Calculated properties

reaction of Si(OH)2F-NHSiH3 (Si3N4 cluster model) with two HF in water to break the Si–N bond, extra explicit H2O: 3, etchant: 1 mol/L, preassociated, mechanism: associative / LC-ωPBE-D3(BJ)/SMD//B3LYP-D4 (remark: this method missed its lab check; the change with temperature is unreliable; ωB97M-V's Si-N barriers are far below those from measured etch rates) / log10 of the pseudo-first-order Eyring rate constant per bond in s⁻¹ at 80 °C and 1 mol/L preassociated etchant: 4.6
low-cristobalite SiO2(101) (single-silanol coverage: 4.9 nm⁻²), band of the O-H stretch of hydrogen-bonded OH bonded to Si (the higher in wavenumber of 2 such; one mode per cell) at the reacting site before the step In-O-H* + HfCl4 → In-O-HfCl3* + HCl (earlier: InMe3 binds at O-H and loses Me as CH4, then H2O replaces the grafted group's Me with OH, releasing CH4 (twice)), A_cell = 1.6 nm² / rev-vdW-DF2 (remark: not checked against measurements) / infrared intensity per cell for polarization perpendicular to the surface: 300 km/mol
Ir(EtCp)(cod) adsorbed on Ir(211) precovered with 7.7 O per nm², 1.82 nm² cell, cod: 1,5-cyclooctadiene / optB88-vdW//rev-vdW-DF2 (remark: the same calculation in rev-vdW-DF2 missed its lab check on clean surfaces) / E_ads (negative if bound): -2.61 eV
clean MgO(100), C atom (bonded to 2 F and C) of intact adsorbed hexafluorobutadiene, 0.71 nm⁻² coverage / r2SCAN ΔSCF on r2SCAN+rVV10 geometries (remark: its lab check passed, but had no case like this; at best metastable, as a reacted form is lower; less sure, as electrons probably drifted into a level that the hole pulls down) / BE(C 1s) relative to E_vac of the surface prior to adsorption (single-line experimental calibration): 294.01 eV
glassy GeS2, reaction Ge-S + H2 → Ge-H + H-S of one molecule with one Ge-S bond, attack on Ge bonded to 4 S, cleaving one typical 2.26 Å bond to S that bridges 2 Ge at 83° / r2SCAN+rVV10 (remark: a learned potential made the glass) / zero-point energy correction to the pre-reaction complex energy (relative to the free gas and the empty glass): 0.04 eV / ΔZPE‡ relative to the separated gas molecule and glass host: 0.09 eV / change in zero-point energy on reaction (from the free molecule and the empty glass): 0.16 eV
third intermediate in breaking the Ge-O bond of the GeO2 model cluster Ge(OH)3-OGe(OH)3 with water, in water, 4 further explicit waters, in pure water, associative path; at this point: adduct / ωB97M-V/SMD//B3LYP-D4 / Wiberg bond order between the central Ge and the leaving O: 0.33 / IAO atomic charge at the Ge centre: 1.74 e / IAO charge on the leaving O: -0.81 e
CH3CH(CH3)OH(ads) → CH3CH(CH3)O(ads) + H(ads) on Ru(0001) at a Cl precoverage of 5.9 nm⁻², lateral cell area: 1.02 nm² / RPBE//rev-vdW-DF2 / forward activation barrier from the adsorbed reactant: 1.10 eV / difference in gas-referenced transition-state energy between the covered and clean surfaces (covered − clean): 0.33 eV
amidinate ligand loss (Al(Me-amd)Cl* → AlCl* + Me-amd*) on the Al/Ru termination of RuAl(110), Me-amd: N,N'-dimethylacetamidinate / harmonic transition-state theory on optB88-vdW//rev-vdW-DF2 (remark: the same calculation in rev-vdW-DF2 missed its lab check on barriers) / log10 k_fwd (s⁻¹) at 200 °C: 9.2 / log10 k_fwd (s⁻¹) at 300 °C: 9.5 / log10 k_fwd (s⁻¹) at 400 °C: 9.7 / base-10 logarithm of the per-site reverse rate constant in s⁻¹ at 300 °C and unit coverages: 11.2